[PBEsol on HSE06 geometries] zinc oxide (ZnO), Mo at the Zn position, charge +2, spin 1, about C3v symmetry, nucleus: Zn with 4 O at 1.93 to 2.05 Å, 3.36 Å from the atom with the most spin, mean of 6 alike (remark: the isotropic part lacks core polarization): isotropic hyperfine coupling constant of ⁶⁷Zn = 3.04 MHz, ⁶⁷Zn anisotropic hyperfine constant b (A∥ = a + 2b) = 0.17 MHz